Calculated properties

HSE06 ΔSCF on r2SCAN geometries gives a Zn atom (neighbours O at 1.96, 2.01, 2.07, 2.15 and 2.16 Å; nearest metal Ga at 2.71 Å; 2.9 Å from the defect) at interstitial H (charge +1; as a hydroxyl; nearest metals In at 2.6 Å, Zn at 2.6 Å, In at 2.6 Å, Ga at 2.7 Å and Zn at 2.9 Å) in melt-quenched amorphous InGaZnO4 (quench rate 3 K/ps) (remark: not checked against measurements; a learned potential made the glass; includes a lasting rearrangement of the glass; without the cell's charged background, about 0.2 eV higher per unit of positive charge) a Zn 2p BE shift vs. mean Zn BE of the defect-free film of -0.19 eV.